DFT results

SG4 run on orthorhombic Ba6ZrTe3Se5 in Fmm2 finished: volume per atom = 37.9 Å³ per atom
DFT-LDA run on orthorhombic Y3Sc2InN6 in Cmmm finished: theoretical minimum direct energy gap = 0.484 eV